Simulation summary

rev-vdW-DF2 run on Pt3RhNb4 (P4/mmm) finished: DOS within ~0.2 eV of EF = 0.711 states/eV per atom
r2SCAN+SOC run on InSnSb (P3m1), (11-20) surface, 8.6 Å film (remark: doubtful) finished: DOS within ~0.2 eV of EF = 0.284 states/eV per atom